First-principles data

the surface reaction Co(CH2CHCH2)(CO)3_ads + H_ads → Co(CO)3_ads + CH3CHCH2_ads on Si-terminated CoSi2(111) was studied in r²SCAN+rVV10//rev-vdW-DF2 (remark: this method puts whole depositions too far uphill; an adsorbed state has a lower form, perhaps behind a barrier), where its ΔE of reaction with adsorbates at infinite separation equals -1.72 eV.

the reaction Ru(EtCp)* → Ru* + (EtCp)* on Ru(0001) was studied in rev-vdW-DF2 (remark: this method missed its lab check; DFT didn't follow the whole path), where its forward activation barrier from the adsorbed reactant equals 0.96 eV.

The etch step (*O)GeF3 + H2O(g) → *OH + GeF3(OH)(g) (H2O breaking the last Ge-O back bond; once the site has reacted with 2 HF; Ge in place of the reacting Si atom; the site also has a dative bond to *OH) on OH-terminated SiO2(101) (α-cristobalite, single silanols, 4.9 OH nm⁻²) (lateral cell size: 1.63 nm²) was studied in r²SCAN+rVV10 (remark: this method missed its lab check on barriers), where its intrinsic activation barrier (referenced to the adsorbed reactants) equals 1.08 eV, its TS energy relative to isolated reactants equals 0.08 eV, its reverse barrier from the adsorbed products equals 0.71 eV and its overall energy barrier (largest increase from any state to a subsequent one, including desorption) equals 1.29 eV.

An O atom (neighbours Ga at 1.89 Å (which has 4 O), In at 2.07 Å (5 O), In at 2.14 Å (4 O); 2.32 Å from the defect) at an O vacancy (charge +1; the missing O was bonded to 3 In and 1 Zn; nearest metals Zn at 1.8 Å, In at 2.0 Å, In at 2.3 Å, In at 2.5 Å and Ga at 3.6 Å) in amorphous InGaZnO4 was studied in HSE06 on r²SCAN geometries (remark: a learned potential made the glass; this form is never the stable one in HSE06), where its s-projected atomic spin population (PAW sphere) equals 0.009 electrons and its p spin population ρp inside the atom's PAW sphere equals 0.069 electrons.

anatase-phase TiO2 with 1 Be substituted for Ti and 1 O atom removed in a cell of 12 formula units (minimum-energy configuration among those examined, at zero applied stress) was studied in HSE06 on r²SCAN+rVV10 geometries (remark: the same calculation in r2SCAN+rVV10 missed its lab check; these methods wrongly put other TiO2 phases below rutile), where its ΔE_tot w.r.t. the rutile-type phase equals -85.6 meV per formula unit.

Within HSE06, cubic Al2 Pd1 (Fm-3m, cubic) (r²SCAN geometry) is found to have a ballistic-limit conductance per cross-sectional area, current crossing the (001) plane of 0.969 ×10¹⁵ S/m², a ballistic-limit conductance per cross-sectional area, current crossing the (110) plane of 0.930 ×10¹⁵ S/m² and a ballistic-limit conductance per cross-sectional area, current crossing the (111) plane of 0.983 ×10¹⁵ S/m².

a free-standing (001) film of 6 cation layers cut from polar orthorhombic (Pca21) HfO2 (polar axis c, with 2 NH3 taken up on each face per 26 Å² cell, faces named by its polarization as cut) was studied in PBEsol on r²SCAN+rVV10 geometries (remark: not checked against measurements; the film left that phase as it relaxed, and what it became depends on the search; rough, as the bare film leaves this phase), where its [E(slab + n NH3) − E(bare slab) − n E(NH3)]/n equals -0.943 eV.

Within r²SCAN+rVV10, the reaction N-H* + HfCp(NMe2)3 → N-Hf(C5H5)(NMe2)2* + HNMe2 (HfCp(NMe2)3 = (cyclopentadienyl)tris(dimethylamido)hafnium) at a full inhibitor layer of benzotriazole (bound by benzotriazole + NH2* → C6H4N3* + NH3; 3.4 per nm²) on amorphous Si3N4 with 4.3 NH2 and 4.3 NH per nm² (1.16 nm² cell) (remark: not checked against measurements; from a constrained structure, not a true saddle; its edge-sharing tetrahedra may be unusually reactive; one patch of a glass that a learned potential made; the slab has a lower form) is found to have an ETS relative to the separated reactants of 4.76 eV, a ΔE‡ (from the adsorbed state) of 5.51 eV and a change in transition-state energy due to the inhibitor (inhibited − uninhibited, most favorable site on each) of 5.24 eV.

The reaction GaCl(g) → GaCl* (adsorption of a growth species) on AlN (0001) growth surface, 2×2, with N adatoms and H surface coverage (1.00 nm² simulation cell) was studied in r²SCAN+rVV10 (remark: not checked against measurements; a bond of the slab itself opens), where its reaction energy for adsorption (negative if exothermic) equals -1.28 eV.

*CH3OH → *CH3O + *H on Mo(110) predosed with fluorine to 10.7 atoms nm⁻² (periodic surface cell of 1.12 square nanometres) was studied in harmonic transition-state theory on optB88-vdW//rev-vdW-DF2 (remark: the same calculation in rev-vdW-DF2 missed its lab check on clean surfaces' barriers; the layer rearranges into a lower form than its reference; the layer has a lower arrangement that the search missed; the barrier may be too high, as the path starts above the reactants' lowest state; counts from the reactant's rearranged layer; the top may be too high, as its layer is in a higher form than the reactant's), where its log10 of the rate constant of the forward reaction in s⁻¹ at 200 °C equals 6.5, its log10 of the rate constant of the forward reaction in s⁻¹ at 300 °C equals 7.7 and its log10 of the rate constant of the forward reaction in s⁻¹ at 400 °C equals 8.5.

A recoiling Si atom in Si (Fd-3m) (bonded to 4 Si, 144-atom cell at 0 K, kicked about 3° off [111], 3° from pointing at a bonded neighbour, on a line that passes 0.1 Å from the Si atom 2.4 Å ahead, one trajectory after a recoil of 13.1 eV) was studied in r²SCAN molecular dynamics, where its E_kin of the PKA at 36.44 fs equals 0.98 eV, its E_kin of the PKA at 55.87 fs equals 0.35 eV and its E_kin of the PKA at 84.31 fs equals 0.03 eV.